Computed values

compound	symmetry	theory	result
Ca₃HfPd₄	P4/mmm, no. 123	r²SCAN	reflectivity (450 nm) 45 %; reflectivity (550 nm) 61 %; reflectivity (633 nm) 71 %; reflectivity (650 nm) 72 %
C14H8Br2S2	C2/c	r2SCAN+rVV10	valence-band separation Ev1 − Ev2 0.03 eV
copper antimony disulfide	P1̄, no. 2	r2SCAN+rVV10	S 3p-band center vs. VBM (occupied states) -3.53 eV
Ce₃InPdPt₂Sn₂	Amm2, no. 38	r²SCAN	partial DOS of Sn 5s states at EF per eV and Sn atom 0.017; partial DOS of Sn 5p states at EF per eV and Sn atom 0.19